Simulation summary

r²SCAN run on Ag3CaEu2Pb3 in P-6m2 finished: magnetization M = 0.00 μB per atom